DFT results

* surface-hydroxylated m-HfO2(001) (7.6 OH_br/nm²), surface Hf atom (bonded to 6 O, and to F of the adsorbate; 1.2 Å below the adsorbate-free surface's top heavy atom) beside intact adsorbed BF3, adsorbate coverage of 0.95 per nm²: PBEsol ΔSCF on r²SCAN+rVV10 geometries (remark: its lab check passed, but had no case like this; less sure for a transition metal in a compound) Hf 4f7/2 relative binding energy (substrate line set to zero) 0.44 eV